Task: estimate the PBEsol + Boltzmann transport with a constant relaxation time result for Na2Tl [C2221] (r2SCAN structure, axes a < c < b) (remark: the same calculation in r2SCAN missed its lab check on Hall coefficients for a constant mean free path).
Answer: ordinary Hall effect (OHE) coefficient in a weak a-axis magnetic field at 295 K (negative for electrons) -3.72 ×10⁻¹⁰ m³/C, ordinary R_H at 295 K (H ∥ b, low-field limit, negative if electron-like) -93.5 ×10⁻¹⁰ m³/C, low-field ordinary R_H (295 K, H ∥ c) -116 ×10⁻¹⁰ m³/C and direction-averaged ordinary low-field Hall coefficient R_H at 295 K (negative for electrons) -70.9 ×10⁻¹⁰ m³/C